First-principles data

| Crystal | Space group | Functional | Result |
|---|---|---|---|
| Ca2YPt9 | R-3m | r²SCAN | minimum Pt–Pt interatomic distance 2.65 Å; distance between the nearest calcium and platinum atoms 3.08 Å; distance between the nearest yttrium and platinum atoms 3.09 Å |
| cubic BiAuMg | F-43m | r²SCAN+rVV10 | enthalpy of formation -0.33 eV per atom |
| monoclinic Ni<sub>2</sub>TeSe | Cm | r²SCAN | unscreened plasma frequency 3.19 eV; rms electron group velocity at E<sub>F</sub> 3.63 ×10⁵ m/s; bulk resistivity × electron mean free path 18.1 ×10⁻¹⁶ Ω m²; minimum plasma frequency 1.82 eV; largest principal plasma frequency 4.70 eV; resistivity scaling figure of merit ρλ for the best axis 8.72 ×10⁻¹⁶ Ω m² |
| Cs3SrPb2F9 | P-3m1 | r²SCAN | electron effective mass for density of states calculations 4.4 m₀; effective density of states in the conduction band at 300 K 2.4e+20 cm⁻³; energy separation to the next conduction band 0.00 eV; m<sub>h</sub>* 0.99 m₀; m*<sub>DOS</sub>,h 0.93 m₀; effective density of states for holes at T = 300 K 2.2e+19 cm⁻³ |